First-principles data

| formula | method | remark | ε_s |
|---|---|---|---|
| a-Ge33Te67 | r²SCAN | a learned potential made the glass | 27.5 |
| amorphous 61.7In2O3-12.2Ga2O3-13.9SnO2-12.2ZnO (mol%) | r²SCAN | a learned potential made the glass | 16.1 |
| a-Si0.81Ca0.19O1.408N0.268 | r²SCAN | a learned potential made the glass | 6.24 |
| amorphous Al69Si31 oxynitride with 21% N | r²SCAN | a learned potential made the glass | 7.88 |
| a-Ge15As16Te69 | r²SCAN | a learned potential made the glass | 25.3 |
| a-B0.53Si0.47O1.017N0.479 | r²SCAN | a learned potential made the glass | 4.35 |
| amorphous In85Mg15 oxide | r²SCAN | a learned potential made the glass | 14.8 |
| amorphous Hf54La46 oxynitride with 33% N | r²SCAN | a learned potential made the glass | 22.9 |
| amorphous 59TiO2·36GeO2·5HfO2 | r²SCAN | a learned potential made the glass | 15.1 |
| amorphous Si35Al26Mg23B16 oxynitride with 47% N | r²SCAN | a learned potential made the glass | 8.14 |
| amorphous 50.4Al2O3-49.6ZrO2 (mol%) | r²SCAN | a learned potential made the glass | 13.5 |
| amorphous 50.4Al2O3-49.6MgO (mol%) | r²SCAN | a learned potential made the glass | 8.38 |